Computed values

Task: estimate the r²SCAN+rVV10 result for a single copper adatom at an A-type step, with its square microfacet, on Al(111) (remark: this method missed its lab check on metal adatoms).
Answer: adsorption energy at the step foot, relative to the free atom (negative = bound) -4.112 eV

Task: estimate the r²SCAN+rVV10 result for a single Ir adatom at an Mg-substituted B-type step of Ir(111), with every second edge atom replaced by Mg (remark: this method missed its lab check on metal adatoms; the adatom is metastable, as it's lower once it enters or rearranges the surface; the added element's arrangement is assumed).
Answer: adsorption energy at the step foot, relative to the free atom (negative = bound) -6.504 eV

Task: estimate the RPBE result for a single Ru adatom at a close-packed step on vicinal Mo(110) (remark: the same calculation in r2SCAN+rVV10 missed its lab check on metal adatoms).
Answer: adsorption energy at the step foot, relative to the free atom (negative = bound) -5.925 eV

Task: estimate the PBEsol result for a single Rh adatom at a B step (with a triangular microfacet), with Sn in every second site of its edge, of Rh(111) (remark: the same calculation in r2SCAN+rVV10 missed its lab check on metal adatoms; the adatom is metastable, as it's lower once it enters or rearranges the surface; the added element's arrangement is assumed).
Answer: adsorption energy at the step foot, relative to the free atom (negative = bound) -5.881 eV

Task: estimate the r²SCAN+rVV10 result for the Ru monomer at an A step (square microfacet) on Ru(0001), with Ta at every third edge site (remark: this method missed its lab check on metal adatoms; the slab's magnetism may be an artefact; the added element's arrangement is assumed).
Answer: adsorption energy at the step foot, relative to the free atom (negative = bound) -6.417 eV

Task: estimate the r²SCAN+rVV10 result for a single Cu adatom at a close-packed step, with W in every second site of its edge, of Cu(100) (remark: this method missed its lab check on metal adatoms; the added element's arrangement is assumed).
Answer: adsorption energy at the step foot, relative to the free atom (negative = bound) -4.009 eV

Task: estimate the PBEsol result for a single Ir adatom at a close-packed step on vicinal Ta(110) (remark: the same calculation in r2SCAN+rVV10 missed its lab check on metal adatoms).
Answer: adsorption energy at the step foot, relative to the free atom (negative = bound) -9.522 eV

Task: estimate the r²SCAN+rVV10 result for a single Cu atom adsorbed at the B step edge (triangular microfacet) of Co(0001) (remark: this method missed its lab check on metal adatoms).
Answer: adsorption energy at the step foot, relative to the free atom (negative = bound) -3.885 eV

Task: estimate the r²SCAN+rVV10 result for a single Mo atom adsorbed at the B step edge (triangular microfacet) of Pt(111) (remark: this method missed its lab check on metal adatoms; the adatom is metastable, as it's lower once it enters or rearranges the surface; the slab's magnetism may be an artefact).
Answer: adsorption energy at the step foot, relative to the free atom (negative = bound) -5.440 eV

Q: What does PBEsol give for a single Mo adatom at a B step (with a triangular microfacet) of Au(111) (remark: the same calculation in r2SCAN+rVV10 missed its lab check on metal adatoms; the adatom is metastable, as it's lower once it enters or rearranges the surface)?
A: The adsorption energy at the step foot, relative to the free atom (negative = bound) is -3.997 eV.

Q: What does RPBE give for a single copper adatom at an A-type step, with its square microfacet, on Ni(111) (remark: the same calculation in r2SCAN+rVV10 missed its lab check on metal adatoms)?
A: The adsorption energy at the step foot, relative to the free atom (negative = bound) is -3.105 eV.